First-principles data

Formula & Space group & System & Method & Work function [eV] \\
\hline
monoclinic Gd₂FeIrB₄ & P2₁/m & (101̄) surface plane & r²SCAN+rVV10 & 2.84 \\